DFT results

Task: estimate the r2SCAN on HSE06 geometries result for a complex of substitutional nitrogen on the oxygen site and substitutional nitrogen on the oxygen site in ordered Hf0.5Zr0.5O2 (Pc, no. 7) (polar orthorhombic phase, Hf and Zr in alternate (001) planes, charge +1, spin 1/2, on the O site with 1 Hf and 2 Zr at a mean 2.11 Å and the O site with 1 Hf and 2 Zr at a mean 2.11 Å, about C1 symmetry, nucleus: Zr with 6 O at 2.11 to 2.34 Å and 1 N at 2.19 Å, 3.03 Å from the atom with the most spin) (remark: the isotropic part is numerically unsure by about 3 MHz; the isotropic part lacks core polarization; in a test radical the isotropic part was over 25% off the all-electron value).
Answer: isotropic ⁹¹Zr HFCC -53.2 MHz